When SrYCo4C4 (No. 22) (biaxially strained by -3% in the (001) plane) is calculated with DFT (PBEsol), the longest C bond length in the first coordination shell is 1.951 angstrom and the relative change in the (001) interplanar spacing is 3.391 %. We ran PBE+D3(BJ) on Mo2S3Se (No. 6) and found that its volume per atom is 18 Å³/atom. We ran DFT (PBEsol) on IrCu2Al3 (No. 123) and found that its wavenumber of the lowest-lying optical phonon at the Brillouin zone centre (negative if imaginary) is 100.6 cm⁻¹. When FeCoPdMn (No. 47) is calculated with DFT (PBEsol), the magnetic moment is 2.2 μB/atom. We ran rev-vdW-DF2 on Pd3Au3Sn2 (No. 166) and found that its D(E) averaged from about 0.2 eV below to about 0.2 eV above EF is 0.438 states/eV per atom. When copper zinc tin selenide (No. 121) (biaxially strained by +0.8% in the (001) plane) is calculated with DFT (PBEsol), the cell length a is 5.711 angstrom, the unit-cell parameter c is 11.21 angstrom, the density ρ is 5.696 g/cm^3, the mean NN distance is 2.426 angstrom, the shortest Se–neighbor distance in the first coordination shell is 2.391 angstrom and the longest Se bond length in the first coordination shell is 2.595 angstrom. When unstrained Cu2ZnSnSe4 (stannite, I-42m) is measured, a = 5.684, c = 11.353 Å (XRD) and the density is 5.67 g/cm³ (298 K). When In4PAs3 (Amm2) is calculated with PET-MAD-S 1.6 (machine-learned potential), the volume per atom is 28 Å³/atom. When HfMoN2 (No. 164) (biaxially strained by -3% in the (0001) plane) is calculated with DFT (PBE), the relative change in the (0001) interplanar spacing is 1.500 %.